compound, symmetry, system, theory, remark, result
rhombohedral LAO, -, "Hf-on-Al substitution neighboring a Sr-on-La substitution (Hf_Al–Sr_La), charge 0, atom: Hf with 6 O at 2.00 to 2.03 Å, part of the defect", r2SCAN ΔSCF, "such values missed their lab check, which had only other elements; the frozen core may make Hf's shifts 10 to 20% too large", Hf 4f BE shift referenced to the hafnium-on-aluminum defect with charge +1 -0.14 eV; initial-state contribution to the Hf 4f core-level shift relative to substitutional Hf on the Al site in charge state +1 -0.14 eV; Hf 4f XPS shift due to final-state effects (referenced to hafnium substituting for aluminum in the +1 charge state) 0.00 eV
amorphous form of Ga2O3, -, "Ga atom (bonded to 4 O at 1.82 to 1.87 Å) (the lower in coupling of 2 such), defect-free, melt-quenched sample 5", HSE06 on r2SCAN geometries, such values missed their lab check; a learned potential made the glass, C_Q(⁷¹Ga) 7.9 MHz
a Ga dangling bond (backed by three N) with Ge in place of the Ga near the interface of SiO2 on the polar faces of GaN, -, "0.6 Å into the GaN from interface 1, the Ga face, (0001), of GaN against SiO2", hybrid DFT (HSE06), one site in one model; the defect moves or rebonds away from this site, "net spin polarization N↑ − N↓ in charge state +2 0.00 Bohr magnetons; nearest-neighbor distance of the Ge atom, to N, charge state +2 1.799 Å; IAO-based partial atomic charge on Ge at total charge +2 1.32 e"
reaction Ru(Me-amd)2(CO)2(g) + 6 AlH3(N(CH3)3)(g) → RuAl6(s) + 6 N(CH3)3(g) + 4 HCN(g) + 2 CO(g) + 8 H2(g) + 4 CH4(g), -, "Me-amd: N,N'-dimethylacetamidinate", CCSD(T) with measured sublimation enthalpies and rev-vdW-DF2's formation energy of the solid, -, Δ_rH(298 K) 1.19 eV
Re diffusion along the Σ11 (113)[1-10] symmetric tilt grain boundary in fcc Rh, -, -, DFT (PBEsol), the same calculation in r2SCAN missed its lab check, total activation energy for diffusion along [1-10] 3.05 eV; total activation energy for diffusion along [33-2] 4.19 eV
bulk SnF4, I4/mmm, etch reaction SnF4(s) + CH3CN(g) → SnF4(CH3CN)(g), RPBE//r2SCAN+rVV10, only r2SCAN+rVV10 has a lab check's verdict, energy change of the overall reaction per etched atom -0.17 eV
monoclinic hafnia, P21/c, "W-on-Hf substitution neighboring a missing O atom (W_Hf–v_O), charge +1, spin 1/2, on the O site with 4 Hf at a mean 2.20 Å, about C1 symmetry, nucleus: W with 6 O at 1.94 to 2.21 Å, part of the defect and with the most spin", hybrid DFT (HSE06), -, Voronoi spin population of the atom 0.854 electrons; N_s↑ − N_s↓ in the atom's PAW sphere 0.056 electrons; atomic p spin population ρ_p (PAW sphere) 0.003 electrons; integrated d spin density inside the atomic PAW sphere 0.793 electrons
amorphous phase of In-Ga-Zn-O with 3:1:1 cation stoichiometry, -, "O atom (bonded to 3 In and 1 Ga; 3.66 Å from the defect) (the higher in shift of 2 such) at an O vacancy (charge +2; the missing O was bonded to 4 In; nearest metals In at 2.2 Å, In at 2.6 Å, In at 2.7 Å, In at 3.1 Å and In at 3.6 Å)", DFT (r2SCAN), "not checked against measurements; a learned potential made the glass; without the cell's charged background, about 0.2 eV higher per unit of positive charge; with the core hole its sign may differ", initial-state chemical shift of the O 1s binding energy from its mean in the defect-free film 0.26 eV; initial-state ΔBE(O 1s) vs. the same atom without the defect -0.29 eV
wurtzite gallium nitride, -, "Ca-on-Ga substitution neighboring an interstitial F atom (Ca_Ga–F_i), charge -1, spin 1/2, about C1 symmetry, nucleus: Ga with 4 N at 1.93 to 1.95 Å, 4.5 Å from the atom with the most spin", hybrid DFT (HSE06), the isotropic part lacks core polarization, principal value of A(⁶⁹Ga) closest to zero 9.34 MHz; gallium-69 hyperfine parameter along the principal axis of second-strongest coupling 9.70 MHz; gallium-69 hyperfine parameter along the principal axis of strongest coupling 25.9 MHz
"wurtzite AlN alloyed with Sr and Si at 4.17% and 4.17% of the cation sites, respectively", -, "cell relaxed to zero stress, single Al44Sr2Si2N48 SQS, all units switched together via the layered hexagonal phase", HSE06 on r2SCAN+rVV10 geometries, -, calculated band-gap energy (at the transition state) 4.12 eV
"SiO2 (amorphous, OH coverage 4.1 nm⁻²)", -, "reaction O-H* + O-Ga(NMe2)2* → (O)2Ga(NMe2)* + HNMe2 (later ligand exchange; following O-H* + Ga(NMe2)3 → O-Ga(NMe2)2* + HNMe2; the grafted Ga is bonded to one O and one OH of the surface), computational cell spanning 1.45 nm^2", r2SCAN+rVV10, one patch of a glass that a learned potential made; the starting surface has a lower form; charges from the smooth valence density, transition-state Bader charge of the reacting gallium atom 1.77 e; transition-state Bader charge of the reacting nitrogen atom -1.24 e
substitutional Ta on W sites at the (114)[1-10] symmetric tilt grain boundary of C11b-WSi2, -, area per solute atom of 0.82 nm², RPBE, not checked against measurements, "Δ(2γ_int) per solute atom in the Rice-Wang model, solute at its most stable site on either fracture surface (negative = embrittling) -0.06 eV"
alpha-aluminum oxide, R-3c, "C-on-O substitution neighboring a Ca-on-Al substitution (C_O–Ca_Al), charge 0, spin 1/2, about C1 symmetry, nucleus: O with 1 C at 1.51 Å and 3 Al at 1.86 to 2.20 Å, 1.51 Å from the atom with the most spin", hybrid DFT (HSE06), this charge is never the stable one, ¹⁷O isotropic hyperfine coupling constant -7.22 MHz; electron–nuclear dipolar coupling constant T for ¹⁷O (A∥ = A_iso + 2T) -10.6 MHz; ¹⁷O nuclear quadrupole coupling e²Qq/h -9.07 MHz; quadrupolar asymmetry parameter η_Q 0.79; Voronoi spin population of the atom 0.053 electrons; N_s↑ − N_s↓ in the atom's PAW sphere 0.001 electrons
an O vacancy near the interface of amorphous Al2O3 on amorphous SiO2, -, "0.5 Å into the amorphous SiO2 from interface 1, total charge 0, reaction: the O vacancy + H2 → 2 H on its cations", RPBE, one path at one site in one model; not checked against measurements, "forward barrier height 2.58 eV; reverse barrier 2.53 eV; reaction energy, ΔE 0.05 eV"
amorphous In-Ga oxide (In:Ga = 2:1), -, "In atom (bonded to 5 O; to 6 O without the defect; 2.59 Å from the defect) at an O vacancy (charge 0; the missing O was bonded to 2 In and 1 Ga; nearest metals Ga at 1.6 Å, In at 2.0 Å, In at 2.6 Å, In at 3.1 Å and In at 3.4 Å)", HSE06 on r2SCAN geometries, "such values missed their lab check, which had only other elements; a learned potential made the glass; the sign means little, as η is near 1", ¹¹⁵In C_Q -185 MHz
"aq. ClO⁻ oxidation of Si(GeH3)3-GeH3 (Si-Ge bond, cluster model for SiGe)", -, "etchant conc. 1 M, single-step oxidation, 3 added explicit H₂O", r2SCAN-D4/SMD//B3LYP-D4, "this method missed its lab check; only the oxidant's O transfer was searched, and its Cl transfer may be much faster; ωB97M-V's barriers for Ge and SiGe are far above those from measured etch rates", "effective activation Gibbs energy at 25 °C (maximum rise above the lowest preceding minimum, reactants included) 42.5 kJ mol⁻¹; log10 of the per-bond transition state theory rate in s⁻¹ at 25 °C in 1 M etchant 5.4"